With RPBE ΔSCF on r2SCAN+rVV10 geometries, we obtain for a surface Pt atom (bonded to 9 Pt, and to Ru of the adsorbate; 0.1 Å above the adsorbate-free surface's top heavy atom) beside the adsorbed product of the step RuO4 → RuO3* + O* on bare Pt(111) (coverage 0.94 per nm²) (remark: its lab check passed, but had no case like this; the program warned about the relaxation's electronic state; the product may have lower forms) a core-level Pt 4f7/2 binding energy (from the Fermi level, calibrated to one measured line) of 71.13 eV and a core-level Pt 4f7/2 binding-energy shift (relative to the substrate's own line) of 0.07 eV.